First-principles data

According to PET-MAD-S 1.6 (machine-learned potential), orthorhombic MgZnH3F [Amm2, No. 38] (remark: without LO-TO splitting) has a highest Γ-point phonon frequency of 1519 1/cm.